Computed values

With DFT (r2SCAN), we obtain for tetragonal Zr₂Nb in P4/nmm a perceptual lightness L* of 78, an a* (CIELAB colour) of 6, a CIELAB b* of 1 and a chroma in the CIE L*a*b* colour space of 6.

Calculations on hexagonal HfZrPt₄Al₂ in P-6m2 with DFT (r2SCAN) yield a perceptual lightness L* of 67, an a* (CIELAB colour) of 6, a CIELAB b* of -11 and a chroma in the CIE L*a*b* colour space of 12.

Calculations on cubic TiTaMnCo in F-43m with DFT (r2SCAN) yield a perceptual lightness L* of 79, an a* (CIELAB colour) of 0.00, a CIELAB b* of -2 and a chroma in the CIE L*a*b* colour space of 2.

With DFT (r2SCAN), we obtain for tetragonal LaNi₂Si₂ in I4/mmm a perceptual lightness L* of 70, an a* (CIELAB colour) of 1, a CIELAB b* of 0.00 and a chroma in the CIE L*a*b* colour space of 2.

Calculations on Cu2ZrIn in Fm-3m with DFT (r2SCAN) yield a perceptual lightness L* of 71, an a* (CIELAB colour) of 9, a CIELAB b* of 1 and a chroma in the CIE L*a*b* colour space of 9.

Calculations on tetragonal ordered Hf₁.₅Ti₀.₅Zn in P4mm with DFT (r2SCAN) yield a perceptual lightness L* of 78, an a* (CIELAB colour) of 0.00, a CIELAB b* of -2 and a chroma in the CIE L*a*b* colour space of 2.

Calculations on cubic Zr₂Rh₆C in Fm-3m with DFT (r2SCAN) yield a perceptual lightness L* of 76, an a* (CIELAB colour) of 3, a CIELAB b* of -3 and a chroma in the CIE L*a*b* colour space of 5.

Calculations on tetragonal Nb₂FeIn in P4/mmm with DFT (r2SCAN) yield a perceptual lightness L* of 79, an a* (CIELAB colour) of 2, a CIELAB b* of 1 and a chroma in the CIE L*a*b* colour space of 2.

With r2SCAN+rVV10, we obtain for Sr2GaBr in P21/m a perceptual lightness L* of 70, an a* (CIELAB colour) of 2, a CIELAB b* of 4 and a chroma in the CIE L*a*b* colour space of 5.

With DFT (r2SCAN), we obtain for Ti4ZnC2S in P-6m2 a perceptual lightness L* of 73, an a* (CIELAB colour) of 2, a CIELAB b* of 3 and a chroma in the CIE L*a*b* colour space of 3.

Calculations on cubic TiPd₂Zn in Fm-3m with DFT (r2SCAN) yield a perceptual lightness L* of 76, an a* (CIELAB colour) of -2, a CIELAB b* of 9 and a chroma in the CIE L*a*b* colour space of 9.

Calculations on monoclinic Y₆TeSe₅ in C2/m with r2SCAN+rVV10 yield a perceptual lightness L* of 76, an a* (CIELAB colour) of 4, a CIELAB b* of 41 and a chroma in the CIE L*a*b* colour space of 41.

With DFT (r2SCAN), we obtain for MnFe6Ge6 in P6/mmm a perceptual lightness L* of 77, an a* (CIELAB colour) of 0.00, a CIELAB b* of 3 and a chroma in the CIE L*a*b* colour space of 3.

With DFT (r2SCAN), we obtain for MoCrSi4 in C2/m a perceptual lightness L* of 74, an a* (CIELAB colour) of 0.00, a CIELAB b* of -5 and a chroma in the CIE L*a*b* colour space of 5.

With DFT (r2SCAN), we obtain for tetragonal MgPd₄Al₃ in P4/mmm a perceptual lightness L* of 82, an a* (CIELAB colour) of 9, a CIELAB b* of 45 and a chroma in the CIE L*a*b* colour space of 46.

Calculations on orthorhombic ordered Sr₀.₅Ca₀.₅Mg₃ in Amm2 with DFT (r2SCAN) yield a perceptual lightness L* of 91, an a* (CIELAB colour) of 0.00, a CIELAB b* of 4 and a chroma in the CIE L*a*b* colour space of 4.

With DFT (r2SCAN), we obtain for Nb3Mo13 in Pm-3m a perceptual lightness L* of 82, an a* (CIELAB colour) of 0.00, a CIELAB b* of 0.00 and a chroma in the CIE L*a*b* colour space of 0.00.

Calculations on tetragonal Y₅RhTe₄ in I4/mmm with r2SCAN+rVV10 yield a perceptual lightness L* of 57, an a* (CIELAB colour) of -1, a CIELAB b* of -12 and a chroma in the CIE L*a*b* colour space of 12.

Calculations on tetragonal Zr₂AuGa₂ in P4/mbm with DFT (r2SCAN) yield a perceptual lightness L* of 75, an a* (CIELAB colour) of 1, a CIELAB b* of 0.00 and a chroma in the CIE L*a*b* colour space of 1.

Calculations on cubic La₁₂Ni₆Bi in Im-3 with DFT (r2SCAN) yield a perceptual lightness L* of 77, an a* (CIELAB colour) of 1, a CIELAB b* of 2 and a chroma in the CIE L*a*b* colour space of 3.

With DFT (r2SCAN), we obtain for orthorhombic Mg₅Pd₆Al in Immm a perceptual lightness L* of 83, an a* (CIELAB colour) of 2, a CIELAB b* of 14 and a chroma in the CIE L*a*b* colour space of 14.

With DFT (r2SCAN), we obtain for triclinic Mg₇Ga₂Al₂ in P-1 a perceptual lightness L* of 91, an a* (CIELAB colour) of 0.00, a CIELAB b* of -1 and a chroma in the CIE L*a*b* colour space of 1.

With DFT (r2SCAN), we obtain for cubic Sc₄Pd₇Ga₆ in Im-3m a perceptual lightness L* of 75, an a* (CIELAB colour) of 5, a CIELAB b* of 7 and a chroma in the CIE L*a*b* colour space of 9.

With DFT (r2SCAN), we obtain for cubic Ti₃PS₃ in I4₁32 a perceptual lightness L* of 69, an a* (CIELAB colour) of -4, a CIELAB b* of 11 and a chroma in the CIE L*a*b* colour space of 12.

With DFT (r2SCAN), we obtain for hexagonal ScRh₆As₄ in P-6m2 a perceptual lightness L* of 76, an a* (CIELAB colour) of 0.00, a CIELAB b* of 2 and a chroma in the CIE L*a*b* colour space of 2.

With DFT (r2SCAN), we obtain for orthorhombic Ba₂Rh₅As₄ in Fmmm a perceptual lightness L* of 73, an a* (CIELAB colour) of 1, a CIELAB b* of 2 and a chroma in the CIE L*a*b* colour space of 2.

With r2SCAN+rVV10, we obtain for La6GeSb2Se3 in C2/m a perceptual lightness L* of 62, an a* (CIELAB colour) of -2, a CIELAB b* of -2 and a chroma in the CIE L*a*b* colour space of 3.

With r2SCAN+rVV10, we obtain for monoclinic Nb₂RhS₆ in C2/m a perceptual lightness L* of 66, an a* (CIELAB colour) of 1, a CIELAB b* of 1 and a chroma in the CIE L*a*b* colour space of 2.

With r2SCAN+rVV10, we obtain for monoclinic Ag₂TeSe₂ in C2/m a perceptual lightness L* of 74, an a* (CIELAB colour) of -2, a CIELAB b* of -4 and a chroma in the CIE L*a*b* colour space of 4.

Calculations on monoclinic K(NH₃)₂S in C2/c with r2SCAN+rVV10 yield a perceptual lightness L* of 53, an a* (CIELAB colour) of 20, a CIELAB b* of 33 and a chroma in the CIE L*a*b* colour space of 39.

With DFT (r2SCAN), we obtain for ScMg2Au4Al in R-3m a perceptual lightness L* of 86, an a* (CIELAB colour) of -2, a CIELAB b* of 2 and a chroma in the CIE L*a*b* colour space of 3.

Calculations on rhombohedral Sr₃Pt₈In in R3m with DFT (r2SCAN) yield a perceptual lightness L* of 79, an a* (CIELAB colour) of 1, a CIELAB b* of 3 and a chroma in the CIE L*a*b* colour space of 3.